{"compound": "ScWN3 (scandium tungsten nitride)", "space_group": "Ama2", "system": "fixed YWN3 cell", "method": "evGW0@PBEsol", "calculated smallest direct gap [eV]": 2.135}